First-principles data

[PBE0-D3(BJ)] gaseous TiCp(OiPr)3: dipole moment = 1.15 D, energy of the highest-lying occupied molecular orbital = -6.84 eV, theoretical HOMO–LUMO gap = 6.13 eV, zero-point vibrational correction = 996.0 kJ/mol, standard absolute molar entropy, 298 K = 658 J/(mol K), calculated harmonic wavenumber of the strongest IR absorption band = 1193 cm-1
[HSE06] baddeleyite-type HfO2, molybdenum incorporated on the hafnium sublattice, charge +1, spin 1/2, about C1 symmetry, nucleus: Hf with 7 O at 2.04 to 2.28 Å, 3.4 Å from the atom with the most spin (remark: hardly checked against measurements for such a metal; the isotropic part lacks core polarization): hafnium-177 hyperfine interaction tensor eigenvalue closest to zero = 5.54 MHz, intermediate-magnitude principal value of the ¹⁷⁷Hf hyperfine tensor = 6.00 MHz, hafnium-177 hyperfine interaction tensor eigenvalue farthest from zero = 7.63 MHz